* low-density amorphous InGaZnO4 (4.75 g/cm³), O atom (bonded to 2 In, 1 Ga and 1 Zn; 2.95 Å from the defect) at an O vacancy holding one H (charge +1; as H on metal; the missing O was bonded to 2 In and 1 Ga; nearest metals Ga at 1.8 Å, In at 2.3 Å, In at 2.4 Å, Ga at 3.3 Å and Zn at 3.4 Å): r²SCAN (remark: such values missed their lab check; a learned potential made the glass; the sign means little, as η is near 1) ¹⁷O quadrupole coupling constant (C_Q) 2.51 MHz, electric-field-gradient (EFG) asymmetry η 0.94
* a-In–Ga–Zn–O with cation ratio In:Ga:Zn = 4:2:3, O atom (bonded to 1 In, 1 Ga and 1 Zn; 3.19 Å from the defect) at an O vacancy (charge 0; the missing O was bonded to 3 In and 1 Zn; nearest metals In at 1.9 Å, In at 2.2 Å, Zn at 2.3 Å, In at 2.3 Å and Zn at 3.2 Å): HSE06 on r²SCAN geometries (remark: such values missed their lab check; a learned potential made the glass; it may ionize in a larger cell) ¹⁷O quadrupole coupling constant (C_Q) 5.41 MHz
* a-In–Ga–Zn–O with cation ratio In:Ga:Zn = 3:1:1, O atom (bonded to 2 In and 2 Zn; 3.41 Å from the defect) at an O vacancy (charge 0; the missing O was bonded to 3 In and 1 Ga; nearest metals In at 1.7 Å, Ga at 1.7 Å, In at 2.6 Å, In at 2.8 Å and In at 3.5 Å): r²SCAN (remark: such values missed their lab check; a learned potential made the glass; the sign means little, as η is near 1) ¹⁷O quadrupole coupling constant (C_Q) -2.96 MHz, electric-field-gradient (EFG) asymmetry η 0.94
* a-In–Ga–Zn–O with cation ratio In:Ga:Zn = 1:3:2, O atom (bonded to 1 Ga and 2 Zn at 1.79 to 2.01 Å), quenched, defect-free, sample ID 1: r²SCAN (remark: such values missed their lab check; a learned potential made the glass) ¹⁷O quadrupole coupling constant (C_Q) 3.49 MHz, electric-field-gradient (EFG) asymmetry η 0.89
* a-In–Ga–Zn–O with cation ratio In:Ga:Zn = 2:1:1, O atom (bonded to 3 In and 1 Zn; 3.67 Å from the defect) at interstitial H (charge +1; as a hydroxyl; nearest metals Zn at 2.5 Å, Ga at 2.5 Å, In at 2.6 Å, Ga at 2.7 Å and In at 2.8 Å): r²SCAN (remark: such values missed their lab check; a learned potential made the glass) ¹⁷O quadrupole coupling constant (C_Q) -1.77 MHz, electric-field-gradient (EFG) asymmetry η 0.52
* a-In2O3, O atom (bonded to 3 In; to 4 In without the defect; 1.74 Å from the defect) at interstitial H (charge -1; as a hydroxyl; nearest metals In at 2.6 Å, In at 2.7 Å, In at 2.8 Å, In at 2.8 Å and In at 3.1 Å): r²SCAN (remark: such values missed their lab check; a learned potential made the glass; it may ionize in a larger cell; metals trap two of the electrons, and in HSE06 such forms are almost never as stable as charge +1; includes a lasting rearrangement of the glass) ¹⁷O quadrupole coupling constant (C_Q) 4.43 MHz, electric-field-gradient (EFG) asymmetry η 0.47
* amorphous ternary oxide containing indium and zinc in a mole ratio of 2 to 1, O atom (bonded to 3 In and 1 Zn; 3.23 Å from the defect) at interstitial H (charge -1; as H on metal; nearest metals In at 1.9 Å, In at 2.1 Å, In at 3.6 Å, In at 3.7 Å and In at 3.8 Å): r²SCAN (remark: such values missed their lab check; a learned potential made the glass; usually not the lowest form at this charge) ¹⁷O quadrupole coupling constant (C_Q) 1.20 MHz, electric-field-gradient (EFG) asymmetry η 0.40
* amorphous Ga-Zn oxide (Ga:Zn = 2:1), O atom (bonded to 1 Ga and 3 Zn; 3.45 Å from the defect) at an O vacancy holding one H (charge -1; as H on metal; the missing O was bonded to 2 Ga and 2 Zn; nearest metals Ga at 1.1 Å, Ga at 1.7 Å, Zn at 2.5 Å, Ga at 3.2 Å and Zn at 3.4 Å): LAK on r²SCAN geometries (remark: such values missed their lab check; a learned potential made the glass; metals trap two of the electrons, and in HSE06 such forms are almost never as stable as charge +1; includes a lasting rearrangement of the glass; the sign means little, as η is near 1) ¹⁷O quadrupole coupling constant (C_Q) 3.51 MHz